{"compound": "orthorhombic (H3O)LiSO4", "space_group": "#33", "method": "DFT-HSE06", "computed minimum direct band gap [eV]": 7.69, "computed E_g^SOC [eV]": 7.69}
{"compound": "monoclinic Li2UBr6", "space_group": "#12", "method": "DFT-HSE06", "computed minimum direct band gap [eV]": 2.99}
{"compound": "monoclinic Fr2KCu2Cl6", "space_group": "#12", "method": "DFT-HSE06", "computed minimum direct band gap [eV]": 0.40}
{"compound": "monoclinic InWO4", "space_group": "#14", "method": "DFT-HSE06", "computed minimum direct band gap [eV]": 1.23}
{"compound": "tetragonal Cs2TaSeCl5", "space_group": "#107", "method": "DFT-HSE06", "computed minimum direct band gap [eV]": 2.95, "computed E_g^SOC [eV]": 2.77, "computed direct band gap with SOC [eV]": 2.82}
{"compound": "U2O3Cl4", "space_group": "C2/m", "method": "DFT-HSE06", "computed minimum direct band gap [eV]": 3.39}
{"compound": "monoclinic K2CN2", "space_group": "#12", "method": "DFT-HSE06", "computed minimum direct band gap [eV]": 4.61, "computed E_g^SOC [eV]": 4.61}
{"compound": "alpha-FeMoO4", "space_group": "C2/m", "method": "r2SCAN+U", "computed minimum direct band gap [eV]": 1.52}
{"compound": "Zn2In2Se5", "space_group": "R3m", "method": "DFT-HSE06", "computed minimum direct band gap [eV]": 0.54, "computed E_g^SOC [eV]": 0.41, "computed direct band gap with SOC [eV]": 0.41}
{"compound": "Cs2TiP4O13", "space_group": "P-1", "method": "DFT-HSE06", "computed minimum direct band gap [eV]": 4.55, "computed E_g^SOC [eV]": 4.54}
{"compound": "tetragonal CsNa2PS4", "space_group": "#121", "method": "DFT-HSE06", "computed minimum direct band gap [eV]": 3.79, "computed E_g^SOC [eV]": 3.78}
{"compound": "tetragonal RaCe2CoS5", "space_group": "#140", "method": "DFT-HSE06", "computed minimum direct band gap [eV]": 2.39}